Calculated properties

With GGA-PBEsol, we obtain for Ta2ScLaO8 (space group P2) a mean distance from the La site to its 6 nearest neighbours of 2.381 Å.
Calculations on AlIn2P2As (space group Cm) with GW (G0W0 from PBE) yield a theoretical band gap of 1.56 eV.
With LDA, we obtain for B2 AlIr (P = 2 GPa) a volume of 13.0 Å³/atom.
Calculations on HfTi2C2N (space group P-3m1) with PET-OMAD-S (machine-learned potential) (remark: without LO-TO splitting) yield a highest zone-center phonon of 685 cm-1.
With PET-OMat-S (machine-learned potential), we obtain for PbSnGe2Si16 (space group Pm) (+4.5% biaxial strain in (001), no Poisson relaxation) an energy relative to the unstrained cell of 46.04 meV/atom and a mean in-plane stress, positive in tension of 6.607 GPa.
With GGA-PBEsol, we obtain for cubic perovskite potassium trifluoromanganate (space group Pm-3m) ((001) plane strained biaxially by +1%) a density of 3.384 g/cm³, a mean distance to the nearest neighbour of 2.268 Å, a shortest distance from K to its first shell of neighbours of 2.962 Å, a longest distance from K to its first shell of neighbours of 2.987 Å and a strain normal to the (001) plane of -0.685 %. As measured, unstrained KMnF3 (perovskite, Pm-3m) has a density of 3.409 g/cm³ (single crystal, 298 K, X-ray density).
With GGA-PBE, we obtain for RuZrSr2O6 (space group P4/mmm) (P = 2 GPa) (remark: doubtful) a spin polarisation near the Fermi level of -49.80 %.
Calculations on Ga4Pt4YLa (space group P4mm) with r²SCAN (remark: doubtful) yield a density of states at the Fermi level of 0.568 states/eV per atom.
With GGA-PBEsol, we obtain for HfPt2Si (space group P2_1/m) a formation energy of -0.87 eV/atom.
With GGA-PBEsol, we obtain for CuAlCl4 (space group P-42c) (+0.5% uniaxial strain along [001]) a lowest optical phonon at the zone centre (negative if imaginary) of 51.85 cm⁻¹, a mean electronic relative permittivity of 3.172, a long-wavelength refractive index (mean over directions) of 1.781 and a birefringence (extraordinary less ordinary index) of 0.048.
With GGA-PBEsol, we obtain for TaScSn2O6 (space group Fm-3m) a theoretical smallest direct gap of 1.775 eV.
Calculations on HfZr2NbO8 (space group Pmm2) (+1.5% uniaxial strain along [100]) with SCAN yield a theoretical band gap of 0.00 eV.